Simulation summary

crystal	case	method	remark	stable charge with the Fermi level at the VBM of Al0.25Ga0.75N [e]	stable charge with the Fermi level at the CBM of Al0.25Ga0.75N [e]
O substituted for the threefold N of a dangling bond backed by two Si and one Ga, near the interface of Si3N4 with the polar faces of Al0.25Ga0.75N	1.4 Å on the a-Si3N4 side of interface 1, Al0.25Ga0.75N(0001) metal face	HISS	one site in one model; shallow levels aren't counted; the defect moves or rebonds away from this site; the carrier is trapped on other atoms nearby; its depth differs with its charge	1	-2